Calculated properties

Q³ α-cristobalite SiO₂(101) surface (4.9 SiOH nm⁻²), band of the bend of OH bonded to Si (the higher in wavenumber of 2 such; one mode per cell) at the reacting site after the step Hf-O-H* + InMe3 → Hf-O-InMe2* + CH4 (earlier: HfCl4 binds at O-H and loses Cl as HCl, then H2O replaces the grafted group's Cl with OH, releasing HCl (three times)), in-plane cell area of 1.6 nm²; rev-vdW-DF2 (remark: not checked against measurements; the product may have lower forms); integrated IR absorption intensity per cell, polarised along the surface normal 85 km/mol